## CH3CsN2O (P212121)
r2SCAN+rVV10 results
field gradient Vzz (O): -12.4 ×10²¹ V/m²
field gradient's asymmetry (O): 0.96
quadrupole coupling size (O): 7.65 MHz
highest NQR line (O): 2.04 MHz